## Cd2MgS3 (P63mc), +2% biaxial strain in the (10-10) plane
r2SCAN meta-GGA results
harmonic mean of the directional hole effective masses: 0.505 mₑ

## Ge2ZrTiO6 (Pmm2)
DFT (PBEsol) results
remark: doubtful
harmonic mean of the directional hole effective masses: 0.638 mₑ